formula & symmetry & system & theory & result \\
\hline
RbLaSi2Te2O12 & P-3 & (0001) surface & band alignment in G0W0 (on r²SCAN's bands) & IP (G0W0, most stable surface) 6.79 eV; E$_{vac}$ − E$_{CBM}$ (G0W0, most stable face) 0.21 eV \\
CsLiBa2Th4N3F13 & Cmmm & (001) surface & band alignment in G0W0 (on r²SCAN's bands) & IP (G0W0, most stable surface) 2.46 eV; G0W0 electron affinity -2.21 eV \\
RbLiBa$_2$Th$_4$CO$_3$F$_{12}$ & Cmme & (001)-oriented surface & band alignment in G0W0 (on r²SCAN's bands) & IP (G0W0, most stable surface) 1.86 eV; G0W0 electron affinity -2.79 eV \\
Li$_4$Ba$_6$Mg$_2$NF$_{17}$ & Cmmm & (010)-oriented surface & G0W0@r²SCAN, with the vacuum from r²SCAN & IP (G0W0, most stable surface) 4.32 eV; G0W0 electron affinity 0.13 eV \\